Simulation summary

We ran rVV10 on SnPt<sub>3</sub>S<sub>8</sub> in No. 164 (remark: doubtful: the gap is so narrow that the bands may be inverted) and found that its harmonic average of the effective mass of holes over crystal directions is 1.328 m_0.
When FrLiCuPo<sub>2</sub> in No. 119 is calculated with PET-MAD-S 1.6 (machine-learned potential) (remark: doubtful: it relaxed to a cell whose proportions differ from the given one's by over 8%), the C<sub>44</sub> is 18.70 GPa, the VRH Poisson's ratio is 0.248, the aggregate compressional wave velocity V<sub>P</sub> is 2.422 km s⁻¹, the polycrystalline transverse sound velocity is 1.402 km s⁻¹ and the Debye temperature from elastic wave velocities is 144.7 K.
We ran DFT (PBEsol) on K<sub>2</sub>CaGeO<sub>4</sub> in No. 82 and found that its G<sub>H</sub> is 14.05 GPa, its Young's modulus E in the Hill approximation is 38.07 GPa, its C<sub>11</sub> is 97.61 GPa, its C<sub>12</sub> is 30.49 GPa and its C<sub>13</sub> is 41.97 GPa.
When NaTl<sub>2</sub>InBr<sub>4</sub> in No. 10 is calculated with PET-MAD-S 1.6 (machine-learned potential), the bulk elastic modulus is 20 GPa.
When Tl2SeI4 in I4/mmm is calculated with optB88-vdW, the volume is 42.2 A^3/atom.
We ran DFT (r2SCAN) on InGaAsSb in No. 11 (on the lattice of InGaPSb) (remark: without LO-TO splitting) and found that its highest phonon wavenumber at q = 0 (without LO–TO splitting) is 236 1/cm.
We ran DFT (PBEsol) on NaCaCdBi in No. 216 and found that its enthalpy of formation is -0.46 eV/atom.
When Mg<sub>2</sub>Ni<sub>4</sub>AsP<sub>3</sub> in No. 38 is calculated with DFT (PBEsol), the min. optical phonon freq. at Γ (imag. as negative) is 71.73 1/cm.
We ran DFT (PBEsol) on Au<sub>2</sub>Ag<sub>8</sub>InSn in No. 8 and found that its bulk elastic modulus is 112 GPa.
We ran hybrid DFT (HSE06) on CuPt-ordered GaAlAs<sub>2</sub> (at 2 GPa) and found that its calculated band gap is 1.91 eV.
When YSAt in P21/m is calculated with DFT (PBEsol), the static dielectric constant κ is 8.9.
We ran rVV10 on ZrAs<sub>2</sub>O<sub>6</sub>F<sub>2</sub> in No. 164 (on the lattice of ZrP2O6F2) and found that its min. optical phonon freq. at Γ (imag. as negative) is -103.4 1/cm.
When Hf<sub>2</sub>PdSi<sub>2</sub> in No. 71 (at 4.5 GPa) is calculated with HSEsol (remark: without LO-TO splitting), the highest phonon wavenumber at q = 0 (without LO–TO splitting) is 488 1/cm.
When Sc<sub>2</sub>CoAg in No. 123 (at 6 GPa) is calculated with DFT (PBEsol), the net spin moment is 0.08 μB/atom.
When InAl<sub>3</sub>P<sub>4</sub> in No. 121 is calculated with PET-OMat-S+D3(BJ) (machine-learned potential), the enthalpy of formation is -0.48 eV/atom.
When Mg2Si2PSbAs2 in C2 (-3% biaxial strain in the (001) plane) is calculated with DFT (r2SCAN) (remark: doubtful), the static dielectric constant κ is 11.5.
When CMoN3Ti3 in No. 160 is calculated with DFT (r2SCAN), the density of states N(E) averaged over approximately E<sub>F</sub> ± 0.2 eV is 0.403 states/eV per atom.
We ran DFT-LDA on Cu2MgGeSSe3 in Cm (at 2 GPa) and found that its volume is 20.4 A^3/atom.
When Ba<sub>2</sub>TlVO<sub>6</sub> in No. 225 is calculated with hybrid DFT (HSE06), the calculated smallest valence-to-conduction band gap at the same k-point is 2.774 eV.
When TiTaSi<sub>3</sub>C<sub>5</sub> in No. 156 is calculated with PBEsol+SOC, the calculated band gap is 0.00 eV.
When Ca<sub>2</sub>In<sub>2</sub>I<sub>3</sub>Cl<sub>3</sub> in No. 8 is calculated with DFT (r2SCAN), the volume is 34.7 A^3/atom.
When In<sub>2</sub>Ga<sub>2</sub>S<sub>3</sub>Se in No. 8 (+3% biaxial strain in the (100) plane) is calculated with HSE06+D3(BJ), the min. optical phonon freq. at Γ (imag. as negative) is 54.85 1/cm.
We ran r2SCAN+D3(BJ)-ATM on Ba<sub>2</sub>LaTaO<sub>6</sub> in No. 148 (-3% biaxial strain in the (0001) plane) and found that its min. optical phonon freq. at Γ (imag. as negative) is -73.64 1/cm, its one-third of the trace of the high-frequency dielectric tensor is 4.319, its directionally averaged long-wavelength refractive index is 2.078 and its optical anisotropy Δn (n<sub>e</sub> − n<sub>o</sub>) is -0.017.
When MgGd<sub>3</sub>O in No. 221 is calculated with DFT (PBEsol) (remark: not the ground state), the ρ is 7.585 g/cm^3, the average nearest-neighbor distance ⟨d<sub>NN</sub>⟩ is 2.611 angstrom, the unit-cell edge length a is 4.822 angstrom and the average distance from the Gd site to its 2 nearest neighbors is 2.411 angstrom.